Simulation summary

[r2SCAN+rVV10] monoclinic HfSn₃Se₂S₆ in C2/m: energy of mixing from Sn2SeS3 and Hf2SeS3 in the P-3m1 structure = 50.60 meV/atom